Simulation summary

1. monoclinic ordered Ge<sub>0.625</sub>Si<sub>0.375</sub> in Pm: PBEsol calculated E<sub>LUMO</sub> − E<sub>HOMO</sub> 0.192 eV
2. 4H-zinc(II) sulfide in P6<sub>3</sub>mc: TM calculated maximum gap around the Fermi energy 2.304 eV, calculated E<sub>LUMO</sub> − E<sub>HOMO</sub> 2.304 eV; vs lab value: band gap 3.85 eV (4H)
3. rhombohedral thallium chromium lead oxide Tl<sub>2</sub>Cr<sub>2</sub>PbO<sub>8</sub> in R-3m, neutral Cr antisite on the Tl site, 26-atom simulation cell, with respect to the elemental phases: PBEsol formation energy 1.3 eV
4. orthorhombic Ca<sub>2</sub>CdSbBi in Cmc2<sub>1</sub>, (100)-oriented surface, 4.7 Å thick: HISS IP 4.8 eV
5. CrB-type NdPt: HSE06 net spin moment 1.6 μB/atom
6. orthorhombic calcium palladium platinum germanide CaPdPtGe<sub>2</sub> in Cmme: r2SCAN lattice constant a 6.093 Å, unit-cell edge length b 6.123 Å, lattice parameter c 10.07 Å
7. tetragonal iron hemiboride, substitutional C on the B site, on 1 of 8 sublattice sites: PBEsol+DMFT maximum dynamically screened moment of a d shell in the paramagnetic state 1.097 μ_B, instantaneous d-shell moment (maximum over sites) 2.046 μ_B
8. monoclinic rubidium potassium selenide RbKSe<sub>5</sub> in Cm, (010)-oriented surface, 8.4 Å thick: r2SCAN+D3(BJ) IP 4.5 eV
9. orthorhombic gallium aluminum phosphide GaAl<sub>2</sub>P<sub>3</sub> in Cmc2<sub>1</sub>: PBEsol calculated E<sub>g</sub>^dir 1.720 eV
10. NaCdAs in Pnma, (001) surface, 8.0 Å film: HSE06 calculated E<sub>g</sub>^dir 0.661 eV
11. Pt5NiGe3 in Cm: r2SCAN+SOC density of electronic states g(E) within roughly 0.4 eV on either side of the Fermi level 0.278 states/eV per atom
12. Mo3Te2Se4 in Cm: TPSS (remark: doubtful) effective mass of electrons 0.58 mₑ